{"compound": "polar orthorhombic (Pca21) Hf0.5Zr0.5O2 with Ca on 6.25% of the cation sites and Ta on 12.5% of the cation sites", "system": "stress-free, one quasi-random Hf13Zr13Ta4Ca2O64 cell, single domain, axis 1 the long one and 3 along the polarization as counted from fluorite", "method": "HSE06", "remark": "not checked against measurements", "piezoelectric constant d33 [pm/V]": -2.3, "piezoelectric constant d31 [pm/V]": -6.1, "piezoelectric constant d32 [pm/V]": -1.7, "piezoelectric constant d15 [pm/V]": -3.8, "piezoelectric constant d24 [pm/V]": 8.2, "piezoelectric constant d33,f of a clamped film (along c) [pm/V]": -4.32}
{"compound": "Re", "space_group": "P63/mmc", "system": "Y migration by the vacancy mechanism, on Re's site, paired with a vacancy of Re", "method": "RPBE on r2SCAN geometries", "remark": "not checked against measurements", "migration barrier (along [001]) [eV]": 1.94, "upper bound on the migration barrier (in all three dimensions) [eV]": 1.99, "top of the highest hop in which the guest moves (above the lowest guest-vacancy pair) [eV]": 1.94}
{"compound": "bare alpha-quartz SiO2 (0001) with a siloxane (Si–O–Si) bridged termination", "system": "C atom (bonded to 3 H and C; one of 2 alike) of intact adsorbed AlMe2(OiPr), coverage 0.70 per nm²", "method": "r2SCAN ΔSCF on r2SCAN+rVV10 geometries", "remark": "its lab check passed, but had no case like this", "core-level C 1s binding energy (from the vacuum level of the adsorbate-free surface, calibrated to one measured line) [eV]": 290.57}
{"compound": "MgF2 surface with (110) orientation", "system": "ligand transfer F* + Al(CH3)3 → CH3* + AlF(CH3)2, which hands CH3 to a top Mg atom (originally bonded to 5 F; already with 1 CH3 in place of as many F), 1.58 nm² cell", "method": "RPBE//r2SCAN+rVV10", "remark": "not checked against measurements; a state may be metastable", "reaction energy (from the separated reactants to the separated products, in the surface's lowest form found) [eV]": 1.70}
{"compound": "interstitial C near the interface of nitrided SiO2 on 4H-SiC(11-20)", "system": "5.3 Å into the amorphous SiO2 from interface 2, bonded to 1 O + 1 Si at charge +2, bonded to 1 O + 2 Si at charge -1", "method": "HSE06", "remark": "one site in one model", "net spin moment (charge state 0) [μB]": 0.00, "length of the C atom's shortest bond, to O (charge state 0) [Å]": 1.213, "intrinsic atomic orbital (IAO) charge of the C atom (charge state 0) [e]": -0.19}
{"compound": "SiH3Cl* dissociation to SiH2Cl* + H* on the (112) face of Si-terminated tetragonal MoSi2 carrying 4.0 N(CH3)2 per nm²", "system": "1.24 nm² cell", "method": "optB88-vdW//rev-vdW-DF2", "remark": "the same calculation in rev-vdW-DF2 missed its lab check on clean surfaces' barriers; it binds differently on the clean surface", "energy of the transition state less that on the clean surface, both relative to the gas [eV]": 0.35}
{"compound": "a parallel bilayer of MoSi2N4 sliding from AbBcBbA BcCaCcB to AbBcBbA CaAbAaC stacking", "system": "under a vertical pressure of 4 GPa, sites lettered from the bottom, anions in capitals", "method": "r2SCAN+rVV10", "remark": "this method missed its lab check", "width of a shear domain wall (Frenkel-Kontorova model) [nm]": 5.02}
{"compound": "bare monoclinic HfO2(-111)", "system": "C atom (bonded to 3 H and N; C-N 1.45 Å; one of 9 alike) of intact adsorbed Ta(NMe2)5, coverage 0.76 per nm²", "method": "r2SCAN ΔSCF on r2SCAN+rVV10 geometries", "remark": "not checked against measurements; partly dissociated, with a bond stretched by over 18%", "core-level C 1s binding-energy shift (relative to C bonded to 3 H and N in gaseous Ta(NMe2)5) [eV]": 0.13, "initial-state part of the C 1s shift (relative to C bonded to 3 H and N in gaseous Ta(NMe2)5) [eV]": 1.04, "final-state (screening) part of the C 1s shift (relative to C bonded to 3 H and N in gaseous Ta(NMe2)5) [eV]": -0.91}
{"compound": "rhombohedral AlLaO3", "space_group": "R-3c", "system": "substitutional Pt on the La site (Pt_La)", "method": "HSE06", "remark": "spin-orbit coupling matters here, and is left out; less sure for a partly filled d or f shell; r2SCAN misplaces the host's 4f levels; the host's gap may be too narrow", "transition level above valence band (+3/+1) [eV]": 0.83, "transition level below conduction band (+3/+1) [eV]": 4.65, "transition level above valence band (+1/0) [eV]": 1.42, "transition level below conduction band (+1/0) [eV]": 4.06, "transition level above valence band (0/-1) [eV]": 2.51, "transition level below conduction band (0/-1) [eV]": 2.97}
{"compound": "Ge(111), with one H on each top Ge atom", "system": "etch step I(g) → I (on the site's own Ge), with none of the surface's bonds parted (the first reaction of I• near the Ge-Ge back bond of (*Ge)3GeI), 1.25 nm² cell", "method": "HSE06-D3(BJ)//r2SCAN+rVV10", "remark": "not checked against measurements; its electronic state is in doubt; the product is barely a minimum; without the halogen atom's spin-orbit coupling", "reaction energy (from the separated reactants to the product) [eV]": -0.06}
{"compound": "AlSb", "space_group": "F-43m", "system": "Ba on Al's site", "method": "G0W0@r2SCAN + r2SCAN+rVV10 relaxation energies", "remark": "not converged with the cell's size; spin-orbit coupling matters here, and is left out; not checked against measurements", "transition level above valence band (+1/0) [eV]": 0.51}
{"compound": "bare Ir(111)", "system": "band of the Ir-H stretch of IrH bonded to 9 Ir and Si (one mode per cell) at the reacting site before the step SiH3* → SiH2* + H* (earlier: SiH4 dissociates at its bond to H), 1.0 nm² cell", "method": "r2SCAN+rVV10", "remark": "one H had left the Si atom beforehand, which the equation doesn't show", "mean length of the stretching bonds [Å]": 1.609, "Cartesian force constant between the bond's two atoms (along the bond) [eV/Å²]": 14.2}
{"compound": "anatase TiO2 (I41/amd) with Sb on 6.25% of the Ti sites (1.8×10²¹ cm⁻³)", "system": "periodic array of neutral dopants, at the undoped r2SCAN lattice, no spin-orbit coupling", "method": "r²SCAN", "remark": "not checked against measurements", "shift of the valence band edge on doping (aligned at the host's cores) [eV]": -0.128, "spectral weight kept by the valence band edge [%]": 98, "share of the valence band edge on Sb [%]": 0.3, "shift of the conduction band edge on doping (aligned at the host's cores) [eV]": 0.100, "spectral weight kept by the conduction band edge [%]": 89, "share of the conduction band edge on Sb [%]": 0.1}
{"compound": "reaction HfCpNCl2* → HfCpNCl* + Cl* on Hf/N-terminated HfN(100)", "method": "harmonic transition-state theory on rev-vdW-DF2", "remark": "this method missed its lab check on barriers", "log10 of the forward rate constant in s⁻¹ (200 °C)": 11.5, "log10 of the forward rate constant in s⁻¹ (300 °C)": 11.7, "log10 of the forward rate constant in s⁻¹ (400 °C)": 11.8, "log10 of the backward rate constant in s⁻¹ (300 °C, per site at unit coverages)": 8.9}
{"compound": "one He atom interacting with a free-standing 1H-MoSe2 monolayer containing one V_Se on its top face", "method": "rev-vdW-DF2 on r2SCAN+rVV10 geometries", "remark": "r2SCAN+rVV10 missed its lab check on the few such cases measured; partly strain, at r2SCAN+rVV10's lattice constant", "energy relative to the free gas (at the transition state for passing through) [eV]": 4.52, "barrier to pass through the sheet from its physisorption well on the upper side [eV]": 4.55}
{"compound": "HfO2:Sc (Pca2₁, 12.5% cation-site substitution, 3.12% of O sites vacant for charge balance)", "system": "(001) film at -2% biaxial strain, one quasi-random Hf28Sc4O62 cell, uniform polarization reversal with oxygen crossing the cation planes, through Pbcm", "method": "r2SCAN+rVV10", "remark": "this method missed its lab check; includes an atom's hop to another site; real films switch at far lower fields", "intrinsic coercive field from the path's steepest slope (forward) [MV/cm]": 17.2, "intrinsic coercive field from the path's steepest slope (backward) [MV/cm]": 17.4}
{"compound": "H interstitial in amorphous In-Si-Zn-O (In:Si:Zn = 3:1:2)", "system": "145-atom sample no. 3", "method": "DD-PBE0", "remark": "a learned potential made the glass; not checked against measurements", "transition level below conduction band (+1/-1, between each charge's most stable site, counting only the hydride at -1) [eV]": -0.12, "transition level below conduction band (+1/-1, between each charge's most stable site) [eV]": 0.11}
{"compound": "HfC", "space_group": "Fm-3m", "system": "Al migration by the vacancy mechanism, on C's site, paired with a vacancy of C", "method": "RPBE on r2SCAN geometries", "remark": "not checked against measurements; activation energies built on it missed their lab check", "migration barrier (in all three dimensions) [eV]": 2.72, "top of the highest hop in which the guest moves (above the lowest guest-vacancy pair) [eV]": 1.50}
{"compound": "Ge monovacancy near the interface between SiO2 and Ge(001)", "system": "0.8 Å into the Ge from interface 1, at a site bonded to 2 Ge + 2 O", "method": "HSE06", "remark": "one site in one model; a metastable level; the defect moves or rebonds away from this site; a nearby site is lower; a lower state of another sort isn't counted; includes a wider rearrangement of the stack; not converged with the cell's size; this method missed its lab check; includes rebonding", "vertical level above valence band of Ge (charge -3 to -2) [eV]": 0.91, "mass-weighted displacement ΔQ between the charge states (-2/-3) [amu^½ Å]": 26.7}
{"compound": "(Ca, Zr)-codoped w-AlN with Ca on 16.7% and Zr on 16.7% of cation sites", "system": "(0001) film at +2% biaxial strain, one quasi-random Al32Ca8Zr8N48 cell, uniform polarization reversal through the layered hexagonal structure", "method": "HSE06 on r2SCAN+rVV10 geometries", "remark": "not checked against measurements", "switching barrier [meV per formula unit]": 198.0}
{"compound": "bare GaN(10-10)", "system": "ordered monolayer of the carboxylic acid C8H8O2 (R-COOH → RCOO* + H*, R = benzyl, H* on a surface anion), 4.06 molecules per nm², 2 per cell", "method": "optB88-vdW on rev-vdW-DF2 geometries", "remark": "this kind of calculation missed its lab check; such changes were mostly too negative", "change in work function on coating (the step in the vacuum level, with no band bending) [eV]": -0.79}
{"compound": "wurtzite Al0.67Sc0.33N(0001) capacitor with short-circuited Mo(110) electrodes", "system": "8 cation planes thick, ordered alloy with zigzag chains of the rarer cation, bcc Mo strained to fit the film, abrupt single-domain model, with Al in place of all the outermost cations at its top interface, polarized away from the top interface", "method": "HSE06 band edges on the r2SCAN+rVV10 line-up", "remark": "this method missed its lab check", "electron barrier (interface that the polarization points away from) [eV]": 1.32, "electron barrier (interface that the polarization points toward) [eV]": 1.79, "hole barrier (interface that the polarization points away from) [eV]": 2.98, "hole barrier (interface that the polarization points toward) [eV]": 2.51}
{"compound": "thermal ALD of Rh on Rh(211) from Rh(acac)(cod), then CH3OH", "system": "doses: 10 Pa for 2 s then 100 Pa for 10 s, with 5 s purges, acac: acetylacetonate, cod: 1,5-cyclooctadiene", "method": "a mean-field microkinetic model on rev-vdW-DF2 (worse than guessing on published processes)", "remark": "this model missed its lab check; every site acts as a step edge in the model; the precursor already loosens a ligand as it lands; the model has no sink for the precursor's carbon, so any that stays limits growth; saturation is unsure, as dense layers rebuild the surface; no growth of Rh, with solid C favoured; that may be false, as this functional puts deposition too far uphill", "net Rh growth per cycle (100 °C) [atoms/nm²]": 0.00, "net Rh growth per cycle (200 °C) [atoms/nm²]": 0.00, "net Rh growth per cycle (300 °C) [atoms/nm²]": 0.00, "net Rh growth per cycle (400 °C) [atoms/nm²]": 0.00}
{"compound": "the aqueous cleavage of the Si-Si bond of Si(SiH3)3-SiH3 (a cluster model of silicon) by NH2O⁻", "system": "3 further explicit waters, etchant at 1 mol/L, associative path", "method": "LC-ωPBE-D3(BJ)/SMD//B3LYP-D4", "remark": "this method missed its lab check", "Gibbs energy barrier at 25 °C (largest rise from the reactants or any minimum reached first) [kJ/mol]": 107.2, "log10 of the Eyring rate per bond in s⁻¹ (25 °C, 1 mol/L of etchant)": -6.0}
{"compound": "Ge–H bond of GeH2(GeH3)–H, a germanium cluster model, cleaved by OH⁻ with N(CH3)4⁺ in water", "system": "3 further explicit waters, etchant at 1 mol/L, its parts already together, direct path with no adduct", "method": "B3LYP-D4/C-PCM", "remark": "this method missed its lab check; rough, as its top isn't a saddle; ωB97M-V's barriers for Ge and SiGe are far above those from measured etch rates", "Gibbs energy rise at 25 °C (between the two points that set ωB97M-V's barrier) [kJ/mol]": 130.1}
{"compound": "Si(100) slab with S surface coverage of 13.5 atoms per square nanometre, built from the bare p(2×2) surface with buckled dimers", "system": "removal of one surface atom as Si(g), 1.18 nm² cell", "method": "rev-vdW-DF2//r2SCAN+rVV10", "remark": "not checked against measurements; a rebuilt layer, which a real surface needn't reach; an upper bound", "removal energy (at the easiest site found, with any ligands taken from the surface) [eV]": 7.14}
{"compound": "AuAl2 intermetallic", "space_group": "Fm-3m", "system": "unsupported (111) film with a thickness of 1.04 nm, made, 9 atomic layers, both faces Al-terminated and cut 0.87 Å above the next Au layer, 300 K, current along [10-1]", "method": "r²SCAN", "remark": "not checked against measurements", "ballistic conductance per width (Fermi level shifted by -0.2 eV) [G₀/nm]": 9.46, "ballistic conductance per width (Fermi level shifted by -0.1 eV) [G₀/nm]": 8.80, "ballistic conductance per width (Fermi level shifted by +0.1 eV) [G₀/nm]": 9.11, "ballistic conductance per width (Fermi level shifted by +0.2 eV) [G₀/nm]": 7.35}
{"compound": "amorphous In2O3", "system": "O atom (bonded to 4 In; 3.86 Å from the defect) at interstitial H (charge +1; as a hydroxyl; nearest metals In at 2.4 Å, In at 2.4 Å, In at 2.5 Å, In at 2.7 Å and In at 3.5 Å)", "method": "HSE06 on r2SCAN geometries", "remark": "such values missed their lab check; a learned potential made the glass; the structure isn't a minimum in HSE06", "quadrupole coupling C_Q of ¹⁷O [MHz]": 3.76}
{"compound": "wurtzite ZnO", "system": "substitutional Cu on the Zn site paired with substitutional Na on the Zn site (Cu_Zn–Na_Zn), charge -1, spin 1/2, about Cs symmetry", "method": "HSE06", "net spin on all the Cu atoms [electrons]": 0.78, "net spin on all the Na atoms [electrons]": 0.00, "net spin on all the O atoms [electrons]": 0.21, "net spin on all the Zn atoms [electrons]": 0.01}
{"compound": "Pt(CH3)2(CO)2(a) → Pt(CH2)(CH3)(CO)2(a) + H(a) on the Pt(111) facet", "method": "optB88-vdW//rev-vdW-DF2", "remark": "this method puts whole depositions too far uphill; a bond is so stretched that an adsorbate may be little more than its pieces; a ligand is bound by another atom than usual", "reaction energy (each species adsorbed separately) [eV]": -0.12}
{"compound": "near-interface Si_Al in an a-Al2O3/a-SiO2 stack", "system": "4.9 Å into the amorphous Al2O3 from interface 2, at a site bonded to 5 O", "method": "HISS", "remark": "one site in one model; a metastable level in HSE06; involves a charge at which the stack's own anions bond to each other; the same calculation in HSE06 missed its lab check", "transition level above valence band of amorphous Al2O3 (+3/+2) [eV]": 1.10}
{"compound": "thermal-mode ALD W on W(110) (precursor: W(CO)6, co-reactant: N2H4)", "system": "doses: 10 Pa for 2 s then 100 Pa for 10 s, with 5 s purges", "method": "a mean-field microkinetic model on optB88-vdW//rev-vdW-DF2 (worse than guessing on published processes)", "remark": "this model missed its lab check; the model has no sink for the precursor's carbon, so any that stays limits growth; saturation is unsure, as dense layers rebuild the surface; no growth of W, with solid WC favoured; that may be false, as this functional puts deposition too far uphill", "net W growth per cycle (400 °C) [atoms/nm²]": 0.00}